DFT results

[DFT (r2SCAN)] Li3MgPt4Zn4 (Cm): volume = 14 Å³ per atom
[HSE06+D3] C12H18Cd2Cl4N6S2 (P-1, No. 2) (remark: doubtful): hole mass (harmonic mean over directions) = 5.600 m_e
[PET-MAD-S 1.6 (machine-learned potential)] Au3Cu7 (C2/m, No. 12): lowest optical phonon at the zone centre (negative if imaginary) = 64.36 cm⁻¹
[hybrid DFT (HSE06)] Zr2CoPtCu2Al2 (P-4m2, No. 115): volume = 15 Å³ per atom